Simulation summary

MACE-MPA-0 (machine-learned potential) run on Zr₃Ta₄C₇ in R3m, no. 160 (remark: without LO-TO splitting) finished: top zone-centre optical mode = 677 cm⁻¹
PET-OMat-S (machine-learned potential) run on BaAgAuSiTe3Se in P1 (remark: without LO-TO splitting) finished: top zone-centre optical mode = 380 cm⁻¹